DFT results

Compound, Case, Functional, Remark, Result
amorphous GaZnO_x (Ga/Zn = 1/2), "O atom (bonded to 1 Ga and 2 Zn; 3.22 Å from the defect) at interstitial H (charge -1; as a hydroxyl; nearest metals Ga at 2.4 Å, Ga at 2.5 Å, Zn at 2.8 Å, Ga at 2.8 Å and Zn at 3.3 Å)", LAK on r2SCAN geometries, "such values missed their lab check; a learned potential made the glass; it may ionize in a larger cell; metals trap two of the electrons, and in HSE06 such forms are almost never as stable as charge +1; includes a lasting rearrangement of the glass", nuclear quadrupole coupling constant C_Q of ¹⁷O 4.32 MHz
amorphous oxide with a metal composition of In:Ga:Zn = 1:4:1, "O atom (bonded to 2 Ga and 1 Zn; 3.77 Å from the defect) at an O vacancy holding two H (charge +2; as one H on metal and a hydroxyl; the missing O was bonded to 2 Ga and 1 Zn; nearest metals Ga at 1.9 Å, Ga at 2.2 Å, Zn at 2.6 Å, Ga at 3.0 Å and Ga at 3.6 Å)", HSE06 on r2SCAN geometries, such values missed their lab check; a learned potential made the glass, nuclear quadrupole coupling constant C_Q of ¹⁷O 5.47 MHz
amorphous InGaO_x (In/Ga = 1/2), "O atom (bonded to 2 In and 1 Ga; 3.66 Å from the defect) at interstitial H (charge +1; as a hydroxyl; nearest metals Ga at 2.4 Å, Ga at 2.4 Å, Ga at 3.0 Å, Ga at 3.1 Å and In at 3.4 Å)", DFT (r2SCAN), such values missed their lab check; a learned potential made the glass, nuclear quadrupole coupling constant C_Q of ¹⁷O 4.15 MHz; electric field gradient asymmetry parameter 0.60
amorphous In-Ga-Zn oxide (In:Ga:Zn = 3:1:1), "O atom (bonded to 2 In and 1 Ga at 1.87 to 2.16 Å) (the lower in coupling of 2 such), defect-free, quenched sample 6", DFT (r2SCAN), such values missed their lab check; a learned potential made the glass, nuclear quadrupole coupling constant C_Q of ¹⁷O 2.63 MHz; electric field gradient asymmetry parameter 0.56